formula	system	theory	d(Si–N) [angstrom]	minimum bond distance r_min(Si–C) [angstrom]	largest bonded Si–C distance [angstrom]	height along the surface normal, measured from the adsorbate-free slab's topmost heavy atom [angstrom]
bare TiO2 anatase (101) surface	Si atom (bonded to N and 3 C) of intact adsorbed SiMe3(NMe2), adsorbed at a surface density of 0.86 × 10¹⁴ per cm²	r²SCAN+rVV10	1.82	1.86	1.88	2.6